Computed values

intermetallic Sc2PdZn (Fm-3m, No. 225) by r²SCAN -> d_NN(Sc–Pd) 2.87 angstrom, d_NN(Sc–Zn) 2.87 angstrom
C8H4ClNO2Te (P2_1/c, No. 14) by r2SCAN+rVV10 -> d_NN(Te–Cl) 2.52 angstrom